Computed values

formula & symmetry & system & method & remark & DOS within ~0.4 eV of EF [states/eV per atom] \\
\hline
AsGaInN & R3m & substitutional O on the N site, on 1 of 7 sublattice sites & PBE+D3(BJ) & - & 0.101 \\
IrNiSi2 & Pmm2 & substitutional Sn on the Si site (site 4 of 6), 8.33% Sn substitution & PBE & - & 0.326 \\
titanium monosilicide & Cmmm & - & r2SCAN+SOC & - & 0.547 \\
ordered Hf0.2Ti0.8N & C2/m & - & LDA & - & 0.392 \\
C2NbV & R-3m & neutral O interstitial, 28-atom simulation cell & PBEsol & - & 0.415 \\
Al3As3N8 & Pm & neutral H interstitial, 28-atom simulation cell & PBE & - & 0.080 \\
tungsten tetraboride & Immm & neutral vacant B site, 40-atom simulation cell & r²SCAN & - & 0.171 \\
HfZr3Nb2N6 & P-6m2 & - & rev-vdW-DF2 & - & 0.348 \\
Mg2Ni3P & R-3m & neutral P antisite on the Mg site, 24-atom simulation cell & PBE & - & 0.508 \\
AlAsCa & P3m1 & neutral vacant As site, 27-atom simulation cell & vdW-DF-cx & - & 0.223 \\
MoS2Se2Ti & P-6m2 & neutral vacant Se site, 24-atom simulation cell & PBE+D3(BJ) & doubtful & 0.412 \\
Hf3Se7TaTe & P3m1 & - & r²SCAN & - & 0.255 \\